DFT-PBEsol run on LiSnSb in Cmc21 finished: formation energy = -0.25 eV/atom